Computed values

1. SrRh2Ga2(100) surface (P4/nmm, No. 129), thickness t = 4.3 Å: HLE17 electron work function 3.43 eV